Computed values

| compound | space group | functional | formation energy [eV per atom] | experiment |
|---|---|---|---|---|
| LiGeTaO₅ | Cc | r²SCAN | -2.5 | - |
| Sc2Pt5In4 | P-3m1 | r²SCAN | -0.9 | - |
| γ-Ti3O5 | C2/c | r²SCAN+U | -3.2 | Ti3O5 (C2/m): formation enthalpy = -2461 kJ/mol |
| CuGdLi₈ | Pmma | r²SCAN | 0.0 | - |
| Cs4NiSn4 | C2/c | r²SCAN | -0.3 | - |
| monoclinic ZrO2 | P21/c | GGA-PBE | -3.4 | formation enthalpy = -1100.6 kJ/mol (monoclinic, 298 K) |
| TlBa | Pm-3m | r²SCAN | -0.5 | - |
| TiLaBaKO₅ | P4/n | r²SCAN | -3.1 | - |